Computed values

When CaLu2Co2 [R-3m] is calculated with r²SCAN, the net spin moment is 0.00 μ_B/atom.